Computed values

Crystal  Symmetry  Method  Calculated bandgap energy [eV]
trigonal ordered Cs1.5Rb0.5KAs  P3m1  HSE  0.55
LaTlInBiSe4  P2/m  r²SCAN  0.42